gaseous Ti(NH2)2I2 was studied in ωB97X-D3(BJ), where its dipole moment equals 3.63 D.

gaseous SiH2(N(CH3)2)(OH) was studied in ωB97X-D3(BJ), where its dipole moment equals 2.10 D.

gaseous Al2(CH2SiMe3)4(dmae)2 (CH2SiMe3 has SMILES C[Si](C)(C)[CH2-]) (from the crystalline phase in C2/c with Z_prim = 2, hypothetical structure borrowing the In analogue's packing) was studied in rev-vdW-DF2, where its dipole moment equals 1.21 D, its mean Al-O bond length equals 1.909 Å, its mean Al-C bond length equals 1.997 Å and its mean Al-N bond length equals 2.455 Å.

gaseous Co((CH3)3CNH)Cl was studied in ωB97X-D3(BJ), where its dipole moment equals 4.58 D.

gaseous Mo(C11H19N2)2(NtBu)Cl2 (C11H19N2 has SMILES CC(C)(C)c1cc(C(C)(C)C)[n-]n1) (from the crystal with space group P21/c, 4 formula units per primitive cell, an ordered model of a disordered crystal) was studied in rev-vdW-DF2, where its dipole moment equals 6.21 D, its mean Mo-Cl bond length equals 2.397 Å and its mean Mo-N bond length equals 2.033 Å.

gaseous CoCl2(CO)3 was studied in ωB97X-D3(BJ), where its dipole moment equals 1.91 D.

Within ωB97X-D3(BJ), gaseous NbH2(NH2)Cp2 is found to have a dipole moment of 1.95 D.

gaseous Rh(SiCl3)(cod) (cod: 1,5-cyclooctadiene) was studied in ωB97X-D3(BJ), where its dipole moment equals 4.87 D.

gaseous Ga(NH2)3 was studied in ωB97X-D3(BJ), where its dipole moment equals 0.43 D.

Within ωB97X-D3(BJ), gaseous Re(SiClF2)Cl4 is found to have a dipole moment of 1.34 D.

Within ωB97X-D3(BJ), gaseous Hf(NH2NH)(CH3O)3 is found to have a dipole moment of 2.36 D.

Within ωB97X-D3(BJ), gaseous Ru(SiCl3)Cl3 is found to have a dipole moment of 1.21 D.

gaseous Cr(CO)4(NH3) (name: amminetetracarbonylchromium) was studied in ωB97M-V without VV10//ωB97X-D3(BJ), where its dipole moment equals 7.22 D.

gaseous Nb((CH3)3CNH)Br4 was studied in ωB97X-D3(BJ), where its dipole moment equals 5.22 D.

Within ωB97X-D3(BJ), gaseous Sn(CH3)3(PH2) is found to have a dipole moment of 1.58 D.

gaseous RhH(C2H4)CpBr was studied in ωB97X-D3(BJ), where its dipole moment equals 5.63 D.

gaseous Co(acac)(C4H6) (name: (acetylacetonato)(butadiene)cobalt) was studied in ωB97M-V without VV10//ωB97X-D3(BJ) (remark: spin-contaminated), where its dipole moment equals 1.15 D.

Within ωB97X-D3(BJ), gaseous Ir(cyclo[C(CHCH3)CHCHCHCH])(CO)2 is found to have a dipole moment of 3.31 D.

gaseous Mo(OOH)F4 was studied in ωB97X-D3(BJ), where its dipole moment equals 2.51 D.